Computed values

Q: What does DD-r2SCANH give for SnK₂Cs₂GeF₁₂ (#5)?
A: The theoretical energy gap is 12.03 eV.

Task: estimate the DD-RSH-CAM result for a neutral native Fr interstitial in FrY₂F₇ (francium yttrium fluoride) (#65) (30-atom cell).
Answer: theoretical largest energy gap near the Fermi level 9.945 eV, theoretical energy gap between occupied and unoccupied states 0.217 eV, total spin moment per cell 1 Bohr magnetons and largest on-site spin moment 0.072 Bohr magnetons

Q: What does r²SCAN give for a (010)-oriented surface of ScIrO₄ (scandium iridium oxide) (#14) (7.6 Å film)?
A: The vacuum work function is 6.14 eV.

Task: estimate the GGA-PBEsol result for Mg₆Cd₉BiSe₁₄ (magnesium cadmium bismuth selenide) (#8) (remark: doubtful).
Answer: largest on-site spin moment 0.056 Bohr magnetons

Q: What does PET-OMat-S (machine-learned potential) give for intermetallic AgZn₄ (#71)?
A: The bulk modulus B is 73 GPa.

Task: estimate the GGA-PBEsol result for Ga₄N₃As(010) surface (#8) (8.4 Å film).
Answer: theoretical direct band gap 0.520 eV

Task: estimate the SG4 result for Sc substituting for Au in L12 AuCu3 (Pm-3m) (1 in 8) (remark: doubtful).
Answer: energy of substitution -0.20 eV

Task: estimate the HSE result for a (010)-oriented surface of Ca₂ZrO₄ (calcium zirconium oxide) (#55) (9.8 Å film).
Answer: valence band maximum below the vacuum level 5.92 eV

Task: estimate the GGA-PBEsol result for a neutral Al antisite on the Sb site in AlInPSb (#156) (36-atom cell, from the pure elements).
Answer: formation energy 0.87 eV

Task: estimate the DFT-LDA result for a neutral Ga antisite on the S site (site 2 of 4) in Al₃Ga₅Se₄S₄ (#156) (48-atom cell, from the pure elements) (remark: doubtful: it includes the strain energy of another functional's geometry).
Answer: formation energy 3.22 eV

Task: estimate the PBEsol+D3 result for InAlS2Se (Cmc21) (remark: doubtful: it includes the strain energy of another functional's geometry).
Answer: ΔE_f -0.83 eV per atom

Q: What does BEEF-vdW give for Pb₅SnTe₆ (lead tin telluride) (#12)?
A: The theoretical direct band gap is 0.640 eV.

Task: estimate the SCAN result for Ga incorporated on the Si sublattice in GeSiN₂O (#9) (25% Ga).
Answer: reflectance at 589 nm 7.939 %, index of refraction at 589 nm 1.776, k at 589 nm 0.100, index of refraction at 193 nm 2.334 and k at 193 nm 0.510

Q: What does SG4 give for Mg3BeC2 (Pn-3m) (remark: doubtful)?
A: The mean clamped-ion dielectric constant is 9.050 and the directionally averaged long-wavelength refractive index is 3.008.

Task: estimate the GGA-PBEsol result for intermetallic Sc₄CoNi₃(110) surface (#123) (11.0 Å film).
Answer: ⟨d_NN⟩ 2.599 Å, extent of the slab's atomic coordinates along the surface normal 8.898 Å and minimum atomic pair distance r_min 2.462 Å

Q: What does AM05 give for intermetallic WNi₃Zn₂ (#123)?
A: The N(E) within ~0.2 eV of E_F is 0.562 states/eV per atom.